Computed values

According to HSE06, the (11-20) face of ordered Sr0.25Ca0.75Cu [P3m1] (d_slab = 6.2 Å) has a computed E_gap of 0.00 eV.

According to AM05, the (010) surface of CoNi [Pnma] (7.9 Å film) has a computed E_gap of 0.00 eV.

According to M06-SX, the cadmium zinc mercury oxide Cd3Zn2HgO6 [C2/m] has a computed E_gap of 0.68 eV.

At the PBEsol level, Pt7Au2 intermetallic [P-31m] shows a computed E_gap of 0.00 eV.